Calculated properties

| formula | system | theory | remark | activation barrier (from the adsorbed state) [eV] | reverse barrier (from the adsorbed products) [eV] |
|---|---|---|---|---|---|
| α-cristobalite SiO₂(101) surface with a single-silanol density of 4.9 nm⁻² | reaction O-Co(C5H5)* + N2H4 → O-Co(NHNH2)* + CpH (co-reactant's ligand exchange; following O-H* + CoCp2 → O-Co(C5H5)* + CpH; the grafted Co is bonded to one O and one OH of the surface), in-plane supercell area 1.63 nm² | r2SCAN+rVV10 | this method missed its lab check on barriers; a lower path may exist; a spin crossing wasn't calculated; the reference surface isn't in its lowest form | 1.54 | 0.63 |